Simulation summary

1. CuAu-I GaAlAs2, Re replacing Al (Re_Al), alloy with an ordered atomic arrangement: r2SCAN (remark: the spin is unsure) on-site magnetic moment of Re in the -1 charge state, integrated over the PAW sphere 0.48 Bohr magnetons